r2SCAN+rVV10 run on one H atom on freestanding h-BN monolayer with a V_B defect having its 3 rim sites occupied by substitutional O (remark: r2SCAN+rVV10 missed the one such barrier measured; the atom probably desorbs more easily than it passes) finished: ΔE‡ for passage through the sheet (from the landing site) = 1.16 eV
RPBE-D3(0) on r2SCAN+rVV10 geometries run on one B atom on free-standing single-layer 1H-MoS2 with an opposite-face S divacancy of minimal separation (remark: r2SCAN+rVV10 missed the one such barrier measured; bonds of the sheet break open; only between two bound sites, not for getting free; leaving the opening costs more; partly strain, at r2SCAN+rVV10's lattice constant) finished: ΔE‡ for passage through the sheet (from the landing site) = 0.70 eV